Task: estimate the r2SCAN result for Dy [R-3m, No. 166].
Answer: dysprosium 5d density of states at the Fermi energy per eV per dysprosium atom 0.70

Task: estimate the r2SCAN+U result for AgCoIrF6 [P-31c, No. 163].
Answer: mean Bader atomic volume of silver 20.2 Å^3, mean Bader atomic volume of cobalt 9.5 Å^3, mean Bader atomic volume of iridium 14.6 Å^3 and mean Bader atomic volume of fluorine 14.0 Å^3

Q: What does r2SCAN give for CaLa2Ru [R3m, No. 160]?
A: The atomic volume is 35.9 Å^3/atom.

Q: What does r2SCAN give for YPd4Ge12 [Im-3]?
A: The average net Bader charge per Y atom is 1.78 e, the average net Bader charge per Pd atom is -0.67 e and the average net Bader charge per Ge atom is 0.08 e.